{"formula": "methylated a-SiO2 representing SiOCH, with surface densities of 2.8 nm⁻² for Si-CH3 and 1.4 nm⁻² for OH", "case": "reaction [C4H10O3Si]H* + Ru(EtCp)2 → [C4H10O3Si]Ru(EtCp)* + EtCpH (Ru(EtCp)2 = bis(ethylcyclopentadienyl)ruthenium) at a full inhibitor layer of butyltrihydroxysilane (bound by Si(nBu)(OH)3 → SiC4H11O3* + H*; 2.8 per nm²), less one molecule per cell,, 1.45 nm² slab cell, gas phase at 10 Pa", "xc": "transition-state theory on HSE06-D3(BJ)//r2SCAN+rVV10", "remark": "not checked against measurements; an unconfirmed saddle; one patch of a glass that a learned potential made; the separated products may be too high; the slab may have a lower form; with estimated vibrations", "log10 of the net rate per site in s⁻¹, ignoring competing reactions (150 °C)": -16.4, "log10 of the net rate per site in s⁻¹, ignoring competing reactions (250 °C)": -12.7, "log10 of the net rate per site in s⁻¹, ignoring competing reactions (350 °C)": -10.7}